Computed values

monoclinic CsTlZnF₄ in P2₁/m
functional: HSE
calculated Eg (direct): 4.75 eV
calculated energy gap including spin-orbit interaction: 4.50 eV
calculated spin-orbit-corrected direct band-gap energy: 4.56 eV